{"compound": "PtGaCrO6", "space_group": "P4_2nm, tetragonal", "system": "temp. 300 K", "method": "DFT-r2SCAN", "remark": "metallic, and in good metals electrons carry most of the heat; the lattice part leaves out scattering by electrons, so may be too high", "lattice thermal conductivity (a) [W/(m K)]": 20, "lattice thermal conductivity (b) [W/(m K)]": 20, "lattice thermal conductivity (c) [W/(m K)]": 25}
{"compound": "NaNb3O8", "space_group": "Ibam, orthorhombic", "system": "CB electrons", "method": "HSE06 + spin-orbit coupling", "highest power factor over relaxation time (300 K) [×10¹⁰ W/(m K² s)]": 8.5, "highest power factor over relaxation time (600 K) [×10¹⁰ W/(m K² s)]": 19, "highest power factor over relaxation time (900 K) [×10¹⁰ W/(m K² s)]": 27}
{"compound": "K2MgSn2S6", "space_group": "C2/m", "method": "r²SCAN+rVV10", "mean phonon frequency (K) [cm-1]": 118, "mean phonon frequency (Mg) [cm-1]": 223, "mean phonon frequency (Sn) [cm-1]": 139, "mean phonon frequency (S) [cm-1]": 235}
{"compound": "SrCo6O11", "space_group": "P6_3/mmc, hexagonal", "method": "r²SCAN+U", "mean on site force constant (Sr) [N/m]": 94, "mean on site force constant (Co) [N/m]": 455, "mean on site force constant (O) [N/m]": 266}
{"compound": "Ba2Zr3O8", "space_group": "C2/m, monoclinic", "system": "temp. 600 K", "method": "DFT-r2SCAN", "frequency below which heat is carried in 100 nm grains (50%) [cm-1]": 58, "frequency below which heat is carried in 100 nm grains (90%) [cm-1]": 231}
{"compound": "Sr2NiUO6", "space_group": "P2_1/c, monoclinic", "method": "r²SCAN+U and HSE06", "static permittivity": 13.6}
{"compound": "TiAuAl", "space_group": "F-43m, cubic", "method": "DFT-r2SCAN", "remark": "without LO-TO splitting", "top optical phonon [cm⁻¹]": 277}
{"compound": "Zn3GaB6PO12", "space_group": "R3m, rhombohedral", "system": "CB electrons", "method": "HSE06 + spin-orbit coupling", "Seebeck coefficient at 600 K (doping 1e+18 per cm³) [μV/K]": -519, "Seebeck coefficient at 600 K (doping 1e+19 per cm³) [μV/K]": -323, "Seebeck coefficient at 600 K (doping 1e+20 per cm³) [μV/K]": -147, "Seebeck coefficient at 600 K (doping 1e+21 per cm³) [μV/K]": -63}
{"compound": "Sc4V2O9", "space_group": "P-3c1, trigonal", "method": "r²SCAN+U and HSE06", "highest polar longitudinal frequency [cm-1]": 746}
{"compound": "NiP2S6", "space_group": "C2, monoclinic", "method": "r²SCAN+rVV10", "vibrational free energy (50 K) [meV/atom]": 51, "vibrational free energy (100 K) [meV/atom]": 49, "vibrational free energy (200 K) [meV/atom]": 37, "vibrational free energy (298 K) [meV/atom]": 16, "vibrational free energy (600 K) [meV/atom]": -88, "vibrational free energy (1000 K) [meV/atom]": -283}
{"compound": "Cd2TeSe", "space_group": "I-42d, tetragonal", "system": "CB electrons", "method": "HSE06 + spin-orbit coupling", "highest power factor over relaxation time (300 K) [×10¹⁰ W/(m K² s)]": 1.3, "highest power factor over relaxation time (600 K) [×10¹⁰ W/(m K² s)]": 3.5, "highest power factor over relaxation time (900 K) [×10¹⁰ W/(m K² s)]": 6.2}
{"compound": "Rb3In(IO3)6", "space_group": "P-1", "method": "DFT-r2SCAN", "highest polar longitudinal frequency [cm-1]": 829}
{"compound": "LiMgAl3H12", "space_group": "P21/c", "method": "DFT-r2SCAN", "mean phonon frequency (Li) [cm-1]": 267, "mean phonon frequency (Mg) [cm-1]": 229, "mean phonon frequency (Al) [cm-1]": 246, "mean phonon frequency (H) [cm-1]": 1038}
{"compound": "CsKSiSeS2", "space_group": "C2/m", "method": "r²SCAN+rVV10", "rms displacement at 298 K (Cs, a) [Å]": 0.168, "rms displacement at 298 K (Cs, b) [Å]": 0.155, "rms displacement at 298 K (Cs, c) [Å]": 0.172, "rms displacement at 298 K (K, a) [Å]": 0.160, "rms displacement at 298 K (K, b) [Å]": 0.205, "rms displacement at 298 K (K, c) [Å]": 0.178}
{"compound": "Ca3Ta2O8", "space_group": "Cmce, orthorhombic", "system": "temp. 300 K", "method": "DFT-r2SCAN", "frequency below which heat is carried in 100 nm grains (50%) [cm-1]": 59, "frequency below which heat is carried in 100 nm grains (90%) [cm-1]": 215}
{"compound": "SrAl2H2", "space_group": "P-3m1, trigonal", "method": "r²SCAN + spin-orbit coupling", "remark": "The undoped crystal's own electrons and holes change the coefficient by 10 μV/K or more up to 10²⁰ per cm³ at 300 K, up to 10²⁰ at 600 K and up to 10²⁰ at 900 K, and the second set's often at heavier doping and lower temperature too. Those values, of which some even have their sign reversed, hang on the overlap, and on giving electrons and holes the same relaxation time. r2SCAN can close a real gap. HSE06 gives these bands no gap", "undoped Seebeck coefficient (a, 300 K) [μV/K]": -8, "undoped Seebeck coefficient (a, 600 K) [μV/K]": -11, "undoped Seebeck coefficient (a, 900 K) [μV/K]": -10, "undoped Seebeck coefficient (c, 300 K) [μV/K]": -48, "undoped Seebeck coefficient (c, 600 K) [μV/K]": -83, "undoped Seebeck coefficient (c, 900 K) [μV/K]": -105}
{"compound": "CoIn2GeO6", "space_group": "R3, rhombohedral", "method": "r²SCAN+U and HSE06", "elastic constant (C15) [GPa]": 3.3}
{"compound": "Mg2Pb", "space_group": "Fm-3m", "system": "electrons", "method": "r²SCAN + spin-orbit coupling", "remark": "The undoped crystal's own electrons and holes change the coefficient by 10 μV/K or more up to 10²⁰ per cm³ at 300 K, up to 10²⁰ at 600 K and up to 10²⁰ at 900 K, and the second set's often at heavier doping and lower temperature too. Those values hang on the overlap, and on giving electrons and holes the same relaxation time. r2SCAN can close a real gap. HSE06 gives these bands no gap", "Seebeck coefficient at 600 K (doping 1e+18 per cm³) [μV/K]": -76, "Seebeck coefficient at 600 K (doping 1e+19 per cm³) [μV/K]": -80, "Seebeck coefficient at 600 K (doping 1e+20 per cm³) [μV/K]": -103, "Seebeck coefficient at 600 K (doping 1e+21 per cm³) [μV/K]": -80}
{"compound": "CdAs2", "space_group": "I4_122, tetragonal", "system": "CB electrons", "method": "HSE06 + spin-orbit coupling", "highest power factor over relaxation time (with a coefficient of at least 100 microvolt per K, 300 K) [×10¹⁰ W/(m K² s)]": 4.6}
{"compound": "CrCl2", "space_group": "Pnnm, orthorhombic", "method": "r²SCAN+U and HSE06", "highest polar longitudinal frequency [cm-1]": 367}
{"compound": "K2BaCr2O8", "space_group": "R-3m, rhombohedral", "system": "CB electrons", "method": "HSE06 + spin-orbit coupling", "Seebeck coefficient at 900 K (doping 1e+18 per cm³) [μV/K]": -830, "Seebeck coefficient at 900 K (doping 1e+19 per cm³) [μV/K]": -632, "Seebeck coefficient at 900 K (doping 1e+20 per cm³) [μV/K]": -433, "Seebeck coefficient at 900 K (doping 1e+21 per cm³) [μV/K]": -235}
{"compound": "RuSe2", "space_group": "Pa-3, cubic", "method": "DFT-r2SCAN", "vibrational free energy (50 K) [meV/atom]": 38, "vibrational free energy (100 K) [meV/atom]": 36, "vibrational free energy (200 K) [meV/atom]": 23, "vibrational free energy (298 K) [meV/atom]": 0.0, "vibrational free energy (600 K) [meV/atom]": -114, "vibrational free energy (1000 K) [meV/atom]": -325}
{"compound": "BaMo4O8(PO4)2", "space_group": "I-42m", "method": "r²SCAN+U", "density [g/cm³]": 4.43}
{"compound": "Ba5Ho8Zn4O21", "space_group": "I4/m", "method": "DFT-r2SCAN", "highest phonon frequency [cm-1]": 613, "highest longitudinal phonon frequency at gamma [cm-1]": 606, "mean phonon frequency [cm-1]": 272, "Debye temperature of the mean phonon frequency [K]": 522, "widest phonon gap [cm-1]": 0, "zero point energy [meV/atom]": 50.6}
{"compound": "Y5Ru2", "space_group": "C2/c, monoclinic", "method": "DFT-r2SCAN", "plasma energy [eV]": 1.8, "root mean square Fermi speed [×10⁶ m/s]": 0.21, "states of both spins at Fermi level [per eV per atom]": 0.75, "electron phonon coupling lambda": 0.50, "transport electron phonon coupling": 0.49, "phonon energy below which half of the transport coupling lies [meV]": 11}
{"compound": "Ni2FeSe4", "space_group": "C2/m, monoclinic", "method": "DFT-r2SCAN", "highest phonon frequency [cm-1]": 232, "mean phonon frequency [cm-1]": 152, "Debye temperature of the mean phonon frequency [K]": 291, "widest phonon gap [cm-1]": 0, "zero point energy [meV/atom]": 28.2, "isochoric specific heat at 298 K [J/(g K)]": 0.340}
{"compound": "layered LiCoO2", "space_group": "R-3m", "system": "holes", "method": "r²SCAN+U + spin-orbit coupling", "Seebeck coefficient at 600 K (doping 1e+18 per cm³) [μV/K]": 841, "Seebeck coefficient at 600 K (doping 1e+19 per cm³) [μV/K]": 643, "Seebeck coefficient at 600 K (doping 1e+20 per cm³) [μV/K]": 444, "Seebeck coefficient at 600 K (doping 1e+21 per cm³) [μV/K]": 246}
{"compound": "AsP5", "space_group": "Cm", "system": "at 600 K", "method": "r²SCAN+rVV10", "frequency below which heat is carried (50%) [cm-1]": 77, "frequency below which heat is carried (90%) [cm-1]": 180}
{"compound": "β-ZnP2", "space_group": "P2_1/c, monoclinic", "experiment": "Debye temperature = 288 K (β, monoclinic)", "method": "DFT-r2SCAN", "highest phonon frequency [cm-1]": 468, "mean phonon frequency [cm-1]": 267, "Debye temperature of the mean phonon frequency [K]": 511, "widest phonon gap [cm-1]": 25, "zero point energy [meV/atom]": 49.6, "isochoric specific heat at 298 K [J/(g K)]": 0.502}
{"compound": "NaErS2", "space_group": "R-3m, rhombohedral", "method": "DFT-HSE06", "electronic permittivity": 4.63, "refractive index": 2.15, "birefringence": 0.239, "reflectance below the gap": 0.134, "electronic polarisability [Å³ per formula unit]": 11.6}
{"compound": "α-Rh2O3", "system": "temp. 300 K", "method": "DFT-r2SCAN", "lattice thermal conductivity [W/(m K)]": 67, "isotopically pure lattice thermal conductivity [W/(m K)]": 67, "lattice thermal conductivity in 100 nm grains [W/(m K)]": 26, "lattice thermal diffusivity [mm²/s]": 24, "isochoric heat capacity [MJ/(m³ K)]": 2.81, "heat capacity weighted anharmonic linewidth percent of frequency": 0.40}
{"compound": "V2S", "space_group": "P4/nmm, tetragonal", "method": "r²SCAN+rVV10", "volume [Å³ per atom]": 14.2}